The neutral scandium vacancy (14-fold site) in Sc3Rh7P4 (C2/m, monoclinic) (28-atom cell, from the pure elements) was studied in GAM (remark: doubtful: it includes the strain energy of another functional's geometry), where its E_form equals 3.04 eV.

A neutral La interstitial in La4RhO7 (C2/m) (36-atom cell, from the pure elements) was studied in r²SCAN, where its E_form equals -1.69 eV.

Within PET-OMat-S (machine-learned potential), a neutral Hf vacancy (site 1 of 3) in Hf5Ti2C7 (C2/m) (42-atom cell, from the pure elements) is found to have an E_form of 8.98 eV.

A neutral magnesium-on-zinc antisite defect in MgCdZn2O4 (I-42m, tetragonal) (32-atom cell, from the pure elements) was studied in DFT-LDA, where its E_form equals -2.40 eV.

The neutral silicon vacancy in Sn2GeSiO8 (P2/m, monoclinic) (48-atom cell, from the pure elements) was studied in GGA-PBEsol, where its E_form equals 13.07 eV.

The neutral zinc self-interstitial in SrZnB2O5 (C2, monoclinic) (27-atom cell, from the pure elements) was studied in r²SCAN, where its E_form equals 2.44 eV.

Neutral lithium in an interstitial position in CuBi3O6 (P2/m, monoclinic) (40-atom cell, from the pure elements) was studied in GGA-PBEsol, where its E_form equals -1.58 eV.

Within r²SCAN, the neutral aluminum vacancy (site 2 of 7) in Al7As6Sb (R3m, rhombohedral) (42-atom cell, from the pure elements) is found to have an E_form of 3.28 eV.

Within r2SCAN+D3(BJ), a neutral Se vacancy (site 5 of 5) in Ga8TeSe5S2 (P3m1) (48-atom cell, from the pure elements) is found to have an E_form of 3.28 eV.

A neutral W vacancy (site 6 of 6) in ZrTaW14 (Cmmm) (32-atom cell, from the pure elements) was studied in GGA-PBEsol, where its E_form equals 3.68 eV.

Within GGA-PBEsol, the neutral hafnium vacancy (11-fold site) in Hf5Sb3 (Fmmm, orthorhombic) (32-atom cell, Hf-rich) is found to have an E_form of 2.21 eV.

The neutral tin self-interstitial in Zr5Sn3S (P6_3/mcm, hexagonal) (36-atom cell, from the pure elements) was studied in HSE (remark: doubtful: it includes the strain energy of another functional's geometry), where its E_form equals 5.47 eV.

The neutral tellurium self-interstitial in MgCd2Se2Te (P3m1, trigonal) (24-atom cell, from the pure elements) was studied in PET-OMAD-S (machine-learned potential), where its E_form equals 1.90 eV.

Neutral hydrogen in an interstitial position in MgTa2N4 (Cmcm, orthorhombic) (42-atom cell, from the pure elements) was studied in AM05 (remark: doubtful: it includes the strain energy of another functional's geometry), where its E_form equals -0.15 eV.

The neutral platinum vacancy in Ca3Pt2Rh2Ge4 (Immm, orthorhombic) (33-atom cell, from the pure elements) was studied in HSE (remark: doubtful: it includes the strain energy of another functional's geometry), where its E_form equals 2.21 eV.

A neutral Al vacancy (site 2 of 2) in TiRu5Al4 (P4/mmm) (40-atom cell, from the pure elements) was studied in PET-OMat-S (machine-learned potential), where its E_form equals 4.19 eV.